Calculated properties

Q: What does r2SCAN+rVV10//rev-vdW-DF2 give for loss of CH₃CH(CH₂)CH₃ from Al(CH₃CH(CH₂)CH₃)2(EtCp)* to give Al(CH₃CH(CH₂)CH₃)(EtCp)* and CH₃CH(CH₂)CH₃* on the Al termination of NiAl(100) (remark: the same calculation in rev-vdW-DF2 missed its lab check; no saddle was found on the path)?
A: The maximum energy along the proposed reaction path, relative to the gas-phase reactant is -2.90 eV.

Q: What does ωB97X-D3(BJ) give for the gas-phase protolysis RuF5 + HI → RuF4I + HF?
A: The ΔS‡ at 298 K and 1 bar, quartet path, relative to separated reactants is -146.8 J/(mol K) and the zero-point term in ΔH‡ for the quartet pathway, referenced to separated reactants is 0.9 kJ mol⁻¹.

Q: What does r2SCAN+rVV10 give for one O atom on a suspended h-BN monolayer with a six-atom vacancy formed by removing one ring (remark: not checked against measurements; roughly relaxed, and needn't be a minimum or a saddle)?
A: The E − E_free atom with the atom fixed at the bottleneck of the widest channel is -0.58 eV.

Task: estimate the r2SCAN+rVV10 result for the band of the Si-C stretch of CH3 bonded to Si (one mode per cell) at the reacting site after the step SiMe3(NMe2) → SiMe3* + NMe2* on bare (110)-oriented Mo (computational cell 1.1 nm² in area) (remark: such values missed their lab check in r2SCAN+rVV10; the product may have lower forms).
Answer: ω_harm 658 cm-1

Task: estimate the HSE06 result for Hf on Al's site next to a vacancy of Al in α-Al2O3 (space group R-3c) (charge +2, spin 2, about C1 symmetry, nucleus: O with 3 Al at 1.84 to 2.01 Å, 3.07 Å from the atom with the most spin) (remark: the ground state is unsure).
Answer: ¹⁷O Fermi contact term -12.2 MHz, A_dip(¹⁷O) (A∥ = A_iso + 2A_dip) -28.2 MHz, oxygen-17 quadrupole coupling constant (QCC) -11.5 MHz, EFG asymmetry (V_xx − V_yy)/V_zz 0.28, atomic spin population (Voronoi partitioning) 0.716 electrons and site-projected net spin of s character (PAW sphere) 0.011 electrons

Q: What does PBEsol give for a lone molybdenum adatom on otherwise adsorbate-free β-Si3N4(0001) (remark: the same calculation in r2SCAN+rVV10 missed its lab check on barriers; the surface is metastable, as it has a lower form)?
A: The E_a for hopping along the fast-diffusion direction is 3.061 eV.

Task: estimate the r2SCAN+rVV10//rev-vdW-DF2 result for SiCl4 adsorbed on Si-terminated PtSi(011) (axes b < a < c) with 5.7 Cl per nm² adsorbed beforehand (slab area 1.58 × 10⁻¹⁴ cm² per cell) (remark: the same calculation in rev-vdW-DF2 missed its lab check on clean surfaces; the surface itself rearranges).
Answer: adsorption energy (negative values indicate binding) -0.32 eV and adsorption energy difference from the bare surface (positive if weaker) 0.12 eV

Task: estimate the r2SCAN molecular dynamics result for the recoil ejection of Cl from the surface of bare p(2×2) buckled-dimer (100) surface of silicon modified by adding 10.2 chlorine atoms per square nanometer (kick along the outward normal to the Cl atom, which has 1 Cl-Si bond to the surface and is outermost, 1.18 nm² cell at 0 K, one trajectory after a recoil of 3.683 eV, the departing fragment being the kicked atoms with any ligands that hung on them, less any that have broken away).
Answer: rise of the departing fragment at a time of 13.4 fs 0.58 Å, rise of the departing fragment at a time of 25.2 fs 1.01 Å, rise of the departing fragment at a time of 46.36 fs 1.56 Å, rise of the departing fragment at a time of 81.38 fs 2.01 Å, rise of the departing fragment at a time of 152.93 fs 2.52 Å and rise of the departing fragment at a time of 220.49 fs 3.02 Å

Q: What does r2SCAN on HSE06 geometries give for a defect pair of an aluminum vacancy and a substitutional yttrium impurity at the aluminum site (VAl–YAl) in 2H-AlN (charge -1, spin 1, about Cs symmetry, nucleus: Al with 4 N at 1.86 to 1.90 Å, 1.86 Å from the atom with the most spin, mean of 2 alike) (remark: the isotropic part lacks core polarization)?
A: The isotropic hyperfine parameter a for ²⁷Al is -13.5 MHz and the b(²⁷Al) = (A_∥ − A_iso)/2 is 0.49 MHz.

Q: What does PBEsol give for the band of the rock of CH3 bonded to Si (mixed with the motion of the slab's own bonds; 4 modes per cell) at the reacting site before the step O-H* + SiMe3(NMe2) → O-SiMe3* + HNMe2 on TMS-functionalized SiO2(101) (α-cristobalite, 2.4 OTMS and 2.4 OH per nm²) (computational cell 1.6 nm² in area) (remark: such values missed their lab check in r2SCAN+rVV10; one of several forms of this termination; less sure, as it couples to atoms that were held)?
A: The intensity-weighted mean harmonic frequency is 761 cm-1.

Q: What does RPBE ΔSCF on r2SCAN+rVV10 geometries give for an N atom (bonded to 2 C and Hf, and to Ta of the surface; one of 2 alike) of intact adsorbed HfCp(NMe2)3 on bare Ta(110) (coverage 0.81 per nm²) (remark: its lab check passed, but had no case like this; partly dissociated, with a bond stretched by over 18%)?
A: The N 1s core-level binding energy relative to E_F (calibrated against one experimental peak) is 398.74 eV.

Q: What does PBEsol give for the band of the wag of BH2 bonded to two Si (one mode per cell) at the reacting site after the step B2H6(g) → BH3* + BH3(g) (at the two atoms of one dimer (bare Si and bare Si)) on otherwise hydrogen-passivated Si0.25Ge0.75(001)-2×1 surface (computational cell 2.5 nm² in area) (remark: the product may have lower forms)?
A: The ω_harm is 732 cm-1.

Q: What does rev-vdW-DF2 give for an ordered monolayer of the phosphonic acid C12H11O3P (R-PO(OH)2 → RPO3H* + ½ H2, R = biphenyl-4-yl) on Co(0001) (clean surface) (coverage 3.17 molecules nm⁻², 1 per surface cell)?
A: The ⟨N_bonds⟩ (molecule–surface) is 3 per molecule and the mean O_ads–Co_surf bond length is 2.12 Å.

Task: estimate the r2SCAN+rVV10 result for V_W in the near-interface region of amorphous HfO2 on a WS2 monolayer (3.1 Å from interface 2 on the monolayer WS2 side, 6-fold S-coordinated site) (remark: one site in one model; one charge is only metastable; the carrier is trapped on other atoms nearby; not converged with the cell's size; the same calculation in HSE06 missed its lab check).
Answer: defect level (-3/-4) above the valence band edge of monolayer WS2 2.05 eV

Task: estimate the rev-vdW-DF2//r2SCAN+rVV10 result for pyridine adsorbed on GaAs(100)-(2×2), ending in As-S pairs (adsorbed as the whole molecule, 0.78 per square nanometre) (remark: not checked against measurements).
Answer: E_ads (negative for stable adsorption) -0.78 eV

Q: What does r²SCAN give for an In atom (bonded to 5 O; 3.97 Å from the defect) at an O vacancy (charge +2; the missing O was bonded to 1 In and 2 Ga; nearest metals In at 1.8 Å, Ga at 2.2 Å, Ga at 2.5 Å, In at 3.2 Å and Ga at 3.5 Å) in amorphous In-Ga-Zn oxide (In:Ga:Zn = 1:4:1) (remark: such values missed their lab check, which had only other elements; a learned potential made the glass; includes a lasting rearrangement of the glass)?
A: The ¹¹⁵In NQCC (C_Q) is 134 MHz and the electric-field-gradient (EFG) asymmetry η is 0.56.